Calculated properties

ωB97M-V//PBE0-D3(BJ) run on the gas-phase reaction Cr(Me-amd)3 + H2O → Cr(OH)(Me-amd)2 + HMe-amd, Me-amd: N,N'-dimethylacetamidinato (remark: not checked against measurements) finished: Gibbs energy change on reaction at 500 K and 1 bar = 50 kJ mol⁻¹, Gibbs energy change on reaction at 700 K and 1 bar = 39 kJ mol⁻¹